MgSn2O3, nanosheet, uniaxial ε = +2% along the shortest lattice translation by GGA-PBE (remark: doubtful) => directional harmonic mean hole mass ⟨1/mh*⟩⁻¹ 6.563 m0
layered Li2MnO3, +1.6% axial strain in the [010] direction by DFT-LDA (remark: doubtful) => directional harmonic mean hole mass ⟨1/mh*⟩⁻¹ 3.033 m0
lithium zinc niobate in No. 91 by GGA-PBEsol => directional harmonic mean hole mass ⟨1/mh*⟩⁻¹ 2.422 m0
tin monosulfide, nanosheet by r²SCAN (remark: doubtful: it relaxed to a cell whose proportions differ from the given one's by over 8%) => directional harmonic mean hole mass ⟨1/mh*⟩⁻¹ 0.903 m0